DFT results

- (0001) face of beta-Si3N4 carrying 6.0 NH2 and 6.0 NH groups per square nanometer, etch step (*N)2(*NH)Si(OCH3) + HF(g) → (*N)2SiF(OCH3)···*NH2 (HF adding across the Si-N back bond (to *NH)), 1.50 nm² cell: r²SCAN+rVV10 length of the new Si-F bond in the product 1.74 Å, length of the new N-H bond in the product 1.04 Å
- low quartz (SiO2), C-Ga pair (C_Si–Ga_Si), charge -1, C1 symmetry: PBEsol at r²SCAN's lattice bond length C-O (the shortest at the defect) 1.335 Å